DFT results

According to HISS, oxygen vacancy (V_O) in the vicinity of the SiO$_2$/GaN(1$\bar{1}$00) interface (0.7 Å into the amorphous SiO2 from interface 1, total charge 0, reaction: the O vacancy + H2 → 2 H on its cations) (remark: one path at one site in one model; an end point may not be fully relaxed; the end differs between HSE06 and r2SCAN; not checked against measurements) has an E$_a$,rev of 1.19 eV.